Calculated properties

formula	symmetry	theory	result
Cs1 Se2 V1	C2/c	DFT-r2SCAN	lattice parameter a 7.797 Å; b-axis length 12.90 Å; unit cell dimension c 6.040 Å; volumetric mass density 4.055 g/cm³; mean NN distance 2.748 Å; lattice angle β of the conventional cell 112.8 degrees
YScN2	Pmm2	DFT-r2SCAN	lattice parameter a 4.719 Å; b-axis length 4.723 Å; unit cell dimension c 9.422 Å